Simulation summary

formula, symmetry, case, functional, result
Li3CeSb2, P-3m1, +3.6% shear strain between [11-20] and [1-100], B1WC, magnetic moment 0.17 μ_B/atom
NbPt4Se8Te2, P3m1, -, r²SCAN+rVV10, calculated E_gap 0.00 eV
rhombohedral Hg4SrAs2, "R-3m, No. 166", -1.6% uniaxial strain along [11-20], DFT-r2SCAN, atomic volume 25.5 Å3/atom
ZrTi2Se6, C2/m, -2% biaxial strain in the (001) plane, r²SCAN+D3(BJ), lattice parameter a 15.90 Å; lattice parameter b 3.558 Å; cell parameter along the c axis 7.749 Å; ρ 5.210 g/cm^3; mean nearest-neighbour (NN) spacing 2.563 Å; shortest Se nearest-neighbour distance 2.533 Å